cubic krypton (Kr) (Fm-3m) by rVV10 -> me* 0.43 mₑ; vs experimental value: Kr (solid, Fm-3m): electron mass = 0.5 m_e (from Wannier series of methyl iodide impurity, impurity absorption spectra)
As2TeO6 (Aea2) by DFT (PBEsol) -> me* 0.58 mₑ
C14H24Sn2 (C2/m) by rVV10 (remark: doubtful: two programs disagree under rVV10) -> me* 2.21 mₑ
trigonal Al3As2In3P4 (P3m1), (0001) biaxial strain, ε = +2% by AM05 -> me* 0.09 mₑ